At the r2SCAN meta-GGA level, Ca3 Ga2 Ge1 O12 Sn2 (I41/acd) shows a Λ_50 at room temperature (phonon BTE, r2SCAN) of 53.6 nm and a relative weight of four-phonon processes in the scattering of heat-conducting phonons at room temperature (r2SCAN Boltzmann transport) of 3.5 %.